Crystal	Space group	Method	Remark	Result
Ga3InP4	P-4m2, no. 115	r²SCAN	-	formation energy -0.46 eV atom⁻¹
BiHInTl	P3m1, no. 156	rev-vdW-DF2	without LO-TO splitting	ω_max(Γ) 1299 cm⁻¹